With r2SCAN meta-GGA, we obtain for Cs2Mg3H8 [No. 12] an electron occupation of the 5p subshell per cesium atom of 6.0, a centroid of the occupied Cs 5p PDOS (E_VBM = 0) of -7.89 eV, an electron occupation of the 1s subshell per hydrogen atom of 1.7 and a centroid of the occupied H 1s PDOS (E_VBM = 0) of -1.50 eV.
With r2SCAN+rVV10, we obtain for NbTe3 [No. 63] a N_4d(EF) of Nb in states/(eV·Nb atom) of 0.64, a N_5s(EF) of Te in states/(eV·Te atom) of 0.015 and a N_5p(EF) of Te in states/(eV·Te atom) of 0.22.
With r2SCAN meta-GGA, we obtain for NdSm3Cu2O8 [P4mm] a conduction-band effective mass of 0.83 mₑ.
Calculations on C5H4ClNO [No. 43] with r2SCAN+rVV10 yield an O-site Vzz of 14.7 ×10²¹ V/m², a ηQ(O) of 0.46, an unsigned quadrupole coupling constant (QCC) of O of 9.09 MHz, a highest O NQR frequency of 2.63 MHz, a N-site Vzz of -7.98 ×10²¹ V/m² and a ηQ(N) of 0.08.
Calculations on Sr3YS4 [No. 65] with r2SCAN+rVV10 yield a N_4d(EF) of Sr in states/(eV·Sr atom) of 0.28, a N_4d(EF) of Y in states/(eV·Y atom) of 0.79 and a N_3p(EF) of S in states/(eV·S atom) of 0.033.
Calculations on HfSnO4 [No. 88] with r2SCAN meta-GGA yield an E_f of -2.75 eV/atom.
Calculations on MgTaF6 [C2/m] with r2SCAN meta-GGA yield an electron occupation of the 5d subshell per tantalum atom of 2.4, a centroid of the occupied Ta 5d PDOS (E_VBM = 0) of -6.15 eV, an electron occupation of the 2p subshell per fluorine atom of 5.6 and a centroid of the occupied F 2p PDOS (E_VBM = 0) of -7.52 eV.
With r2SCAN meta-GGA, we obtain for SrRhPtSi2 [No. 119] a volume of 17.9 A^3/atom.